Computed values

## orthorhombic Pd8 Sb2 Zn1 [Immm]
r²SCAN results
remark: metallic, and in good metals electrons carry most of the heat
bulk over shear modulus: 3.34
longitudinal sound speed: 4.44 km/s
transverse sound speed: 2.05 km/s
mean sound speed: 2.31 km/s
Debye temperature: 272 K
minimum lattice thermal conductivity: 0.74 W/(m K)

## orthorhombic Ca1 Mo2 O9 P2 [Pnma]
r2SCAN+U results
bulk over shear modulus: 2.04
longitudinal sound speed: 6.32 km/s
transverse sound speed: 3.44 km/s
mean sound speed: 3.83 km/s
Debye temperature: 488 K
minimum lattice thermal conductivity: 1.3 W/(m K)